With optPBE-vdW, we obtain for the (010) surface plane of Ca3Sc2HfAs6 (calcium scandium hafnium arsenide) (C2/m) (17.7 Å thick film) a work function of 4.35 eV. Calculations on the Ti-Pd-Au compound TiPd2Au4 (C2/m) with BLYP (remark: doubtful: it includes the strain energy of another functional's geometry) yield a formation energy per atom of -0.22 eV atom⁻¹.